Simulation summary

LiBC<sub>4</sub>P<sub>4</sub> (#215) | HSE06 hybrid DFT | E<sub>f</sub> 0.84 eV atom⁻¹
D022 NbPd<sub>3</sub> (#139), -1.5% biaxial strain in the (110) plane, other dimensions held | r2SCAN meta-GGA | DOS within ~0.2 eV of E<sub>F</sub> 0.437 states/eV per atom | average Fermi velocity 4.860 10⁵ m/s | elastic strain energy 11.30 meV atom⁻¹ | mean biaxial stress (tension positive) -8.265 GPa
ordered In<sub>0.8</sub>Al<sub>0.2</sub>P<sub>0.2</sub>As<sub>0.8</sub> (#44), +2% uniaxial strain along [100] | r2SCAN meta-GGA | cell volume per atom 26.9 Å³/atom
PtPd<sub>2</sub>Cd (#123) | r2SCAN meta-GGA | cell volume per atom 16.0 Å³/atom
ordered Hf<sub>0.5</sub>Zr<sub>0.5</sub>ZnCuAl (#115) | GGA-PBEsol | bulk modulus K 128 GPa
AgGaSe2 (P-4m2) | PBEsol+D3(BJ) | lowest zone-center optical phonon frequency (negative if imaginary) 30.99 1/cm
PtSBr<sub>2</sub> (#11), +2% biaxial strain in the (100) plane | TPSS | computed VBM–CBM gap 1.36 eV
FrAu<sub>2</sub>CuS<sub>2</sub> (#12) | HSE06 hybrid DFT | computed E<sub>g</sub> (direct) 2.756 eV
Ta4CoSi (I422), -1.6% uniaxial strain along [110] | HSE06 hybrid DFT | DOS within ~0.2 eV of E<sub>F</sub> 0.699 states/eV per atom | elastic strain energy 4.152 meV atom⁻¹ | applied uniaxial stress (σ > 0 for tension) -5.392 GPa
SP<sub>2</sub>O<sub>6</sub>F<sub>2</sub> (#147) | r2SCAN+D3(BJ) (remark: without LO-TO splitting) | highest Γ-point phonon frequency 1056 1/cm
SrSbS2Cl (C2/m) | r2SCAN meta-GGA | E<sub>f</sub> -1.46 eV atom⁻¹
Nb<sub>9</sub>Fe<sub>2</sub>Ru (#12) | r2SCAN meta-GGA | DOS within ~0.4 eV of E<sub>F</sub> 0.684 states/eV per atom
LaEu<sub>3</sub>Fe<sub>4</sub>C<sub>4</sub> (#107) | HSE06 hybrid DFT (remark: doubtful: the cell isn't fully relaxed) | net spin moment 2.14 Bohr magnetons per atom
ordered Ga<sub>0.5</sub>Al<sub>0.5</sub>As<sub>0.25</sub>P<sub>0.5</sub>Sb<sub>0.25</sub> (#35) | HISS | bulk modulus K 81 GPa
InAl3Sb2As2 (Cm) | MACE-MPA-0 (machine-learned potential) (remark: without LO-TO splitting) | highest Γ-point phonon frequency 326 1/cm
MgRh<sub>2</sub>NiC (#123), -0.8% biaxial strain in the (110) plane | HISS | DOS within ~0.2 eV of E<sub>F</sub> 0.075 states/eV per atom | elastic strain energy 1.953 meV atom⁻¹ | mean biaxial stress (tension positive) -3.297 GPa
L1₂-ordered Pt<sub>3</sub>Ag | BEEF-vdW | E<sub>f</sub> 0.02 eV atom⁻¹
ordered Hg<sub>0.5</sub>Zn<sub>0.5</sub>Se<sub>0.75</sub>Te<sub>0.25</sub> (#8), -1.2% biaxial strain in the (001) plane | PET-MAD-S 1.6 (machine-learned potential) | cell volume per atom 27.2 Å³/atom
Hf<sub>2</sub>SnNbO<sub>8</sub> (#35) | GGA-PBEsol (remark: without LO-TO splitting) | highest Γ-point phonon frequency 751 1/cm
Ca3PbS4 (P4/mmm) | HSE06 hybrid DFT | computed E<sub>g</sub> (direct) 1.691 eV
Hf<sub>2</sub>Pd<sub>3</sub>Ag (#99) | PET-OMat-S (machine-learned potential) | cell volume per atom 17.5 Å³/atom
Fe<sub>2</sub>Ni<sub>3</sub>Au (#123), on the lattice of Fe2Ni3Cu | SevenNet-l3i5 (machine-learned potential) (remark: without LO-TO splitting) | highest Γ-point phonon frequency 372 1/cm
ZrGa<sub>2</sub> (#191), +4.5% shear strain between [0001] and [11-20] | DFT-LDA (remark: without LO-TO splitting) | highest Γ-point phonon frequency 311 1/cm
SrSn<sub>3</sub>Se<sub>4</sub> (#221) | DFT-LDA | bulk modulus K 59 GPa